Simulation summary

crystal, space group, system, theory, remark, result
hexagonal SrIrGa, P6̄m2, -, r2SCAN, -, quadrupole coupling size (Ir) 208 MHz; highest NQR line (Ir) 104 MHz
Ca2SnGeN4, Pmn21, -, r2SCAN, -, calculated non-polar reference's band gap 0.64 eV
a-Ti₀.₇Zr₀.₃O₂ in contact with GaN, -, -, r2SCAN, a learned potential made the glass, insulator density 3.788 g/cm³; insulator's optical permittivity 4.519
Li2ZnNpF8, Cmmm, -, r2SCAN, -, net moment 0.25 μB/atom
triclinic C₂₆H₂₂Cl₂IrN₆, P1̄, -, r2SCAN+rVV10, -, calculated least direct gap 0.53 eV; calculated band gap with spin-orbit coupling 0.50 eV
tetragonal FeCo₂Ga₄, I4/mmm, -, r2SCAN, -, colour CIELAB (a*) 3; colour CIELAB (C*) 3
monoclinic LaTaN₃, Cm, -, r2SCAN, -, rms displacement along one axis at 0 K (La) 0.033 Å; rms displacement along one axis at 0 K (Ta) 0.027 Å; rms displacement along one axis at 0 K (N) 0.054 Å
monoclinic CuCrHfS₄, Cm, -, r2SCAN+SOC, -, "orbital moments (spins along b, Cr) -0.018 μB; orbital moments (spins along [−0.06 0 1], Cr) -0.019 μB"
beta-Ca2SiO4, P21/c, "Mn on Ca's site, site 4e at 0.02 0.0 0.3", r2SCAN with HSE06 band edges, further charges may be stable, transition level above valence band (+2/+1) 0.77 eV
tetragonal TlInSe₂(100)/orthorhombic La₄O₄Se₃(100), -, -, r2SCAN+rVV10 with HSE06 band edges, -, conduction offset (film less substrate) -1.38 eV
tetragonal HfPt₂Au, P4/mmm, -, r2SCAN, -, field gradient Vzz (Hf) 8.05 ×10²¹ V/m²; quadrupole coupling size (Hf) 656 MHz; highest NQR line (Hf) 140 MHz; field gradient Vzz (Pt) -17.1 ×10²¹ V/m²; field gradient's asymmetry (Pt) 0.00
tetragonal CrFeAl, I4mm, -, r2SCAN+SOC, -, magnetic anisotropy constant 0.16 MJ/m³; magnetic anisotropy energy 0.019 meV per magnetic atom
tetragonal SrRu₂Ge₂, I4/mmm, "neutral V_Ge, Ge-rich", r2SCAN, -, defect formation energy 4.12 eV
monoclinic Mg₈Au₂In, C2/m, Au-197 Moessbauer spectrometry, r2SCAN, -, quadrupole splitting (Au) 1.17 mm/s; field gradient Vzz (Au) 10.6 ×10²¹ V/m²; field gradient's asymmetry (Au) 0.52
yttrium hypocarbide electride, R3̄m, "neutral V_Y, Y-rich", r2SCAN+rVV10, -, defect formation energy 3.63 eV
Zr₀.₆₂₅Cr₀.₃₇₅O₂, P2₁/c, random solid solution, r2SCAN, -, mixing energy 60.6 meV/atom; interaction parameter 0.776 eV per shared site; net spin moment 0.00 μB/atom; volume above Vegard's law 1.7 %